InSrCl₃ (Cmcm) / rev-vdW-DF2 / V/N 30.6 Å³/atom
Nb₂Ba₄O₉ (P6̄2m) / GGA-PBEsol / V/N 16.9 Å³/atom